Computed values

1. PbSi3C2Ge2 (P3m1), at 4 GPa: GFN1-xTB (tight binding) atomic volume 16 Å³ per atom
2. CrPCl (P-6m2), at 6 GPa: r2SCAN+rVV10 mean density of states in a window of roughly ±0.2 eV centred on EF 0.842 states/eV per atom, spin polarization around the Fermi energy 50.51 %, maximum atom-resolved spin moment 3.822 μB